First-principles data

Within DFT-PBE, ZrNi2ZnSb2 (space group P-4m2, tetragonal) is found to have a volume per atom of 18.7 Å³/atom.

NpB6 (space group Pm-3m, cubic) was studied in DFT-r2SCAN, where its volume per atom equals 9.9 Å³/atom.

Within DFT-PBE, TiWB4 (space group P6/mmm, hexagonal) is found to have a volume per atom of 8.7 Å³/atom.

BaWO4 (space group I41/amd, tetragonal) was studied in DFT-r2SCAN, where its volume per atom equals 19.3 Å³/atom.